formula	symmetry	method	result
N2O2Pt	R-3m	DFT-LDA	calculated maximum bandgap in the neighbourhood of the Fermi energy 1.564 eV; calculated E_gap (HOMO-LUMO) 1.564 eV
vanadium iridium carbide (V2IrC)	P63/mmc	r2SCAN meta-GGA	unit-cell edge length a 2.840 angstrom; unit-cell parameter c 13.04 angstrom; density 11.16 g cm⁻³; avg. NN distance rNN 2.167 angstrom; shortest interatomic distance d_min 1.995 angstrom